Calculations on CoHf4Pt (I422) with DFT (r2SCAN) yield a Co–Pt nearest-neighbor distance of 2.74 angstrom and a Hf–Co nearest-neighbor distance of 2.76 angstrom. With DFT (r2SCAN), we obtain for CaScAu2Ga2 (P-3m1) an Au–Ga nearest-neighbor distance of 2.58 angstrom, a Sc–Au nearest-neighbor distance of 2.96 angstrom and a Ca–Ga nearest-neighbor distance of 3.29 angstrom. With r2SCAN+rVV10, we obtain for KScSe2 (R-3m) a Sc–Se nearest-neighbor distance of 2.73 angstrom and a K–Se nearest-neighbor distance of 3.23 angstrom. With DFT (r2SCAN), we obtain for YScMg4 (F-43m) a closest Mg–Mg contact distance of 2.97 angstrom, a Sc–Mg nearest-neighbor distance of 3.48 angstrom and an Y–Mg nearest-neighbor distance of 3.49 angstrom.